Calculations on the neutral Fe vacancy (VFe) in Mn₂FeAl₃ (#123) with r²SCAN with the RPA's correction yield a Fe vacancy formation energy with RPA correction of 0.91 eV.